DFT results

Ag2Ga2TeSe3 in C2, fluorine atom occupying a tellurium lattice site (FTe), in the growth environment that most promotes this defect by r²SCAN+rVV10 with HSE06 band edges -> defect formation energy E^f for a mid-gap Fermi level 1.61 eV
CdZnSi2P4 in I-4, Fe on Zn's site, in the growth that favours it most by r²SCAN with HSE06 band edges -> defect formation energy E^f for a mid-gap Fermi level 0.77 eV
Mg3CdTe4 in P-43m, Te on Cd's site, in the growth that favours it most by r²SCAN+rVV10 with HSE06 band edges -> defect formation energy E^f for a mid-gap Fermi level 1.66 eV
Li2HfO3 (lithium hafnate) in C2/c, oxygen self-interstitial (O_i), in the growth environment that most promotes this defect by r²SCAN with HSE06 band edges -> defect formation energy E^f for a mid-gap Fermi level 2.39 eV